brownmillerite Ca2Al2O5, hydrogen interstitial defect (H_i) by HSE => charge-state transition level (+1/-1) referenced to the VBM 2.98 eV, charge-state transition level (+1/-1) under the CBM 2.38 eV
Sr6YAl(BO3)6 (space group R-3), Zr on Y's site by HSE => charge-state transition level (+1/0) referenced to the VBM 5.23 eV, charge-state transition level (+1/0) under the CBM 1.59 eV, charge-state transition level (0/-1) referenced to the VBM 6.04 eV, charge-state transition level (0/-1) under the CBM 0.79 eV, charge-state transition level (-1/-2) referenced to the VBM 6.15 eV, charge-state transition level (-1/-2) under the CBM 0.67 eV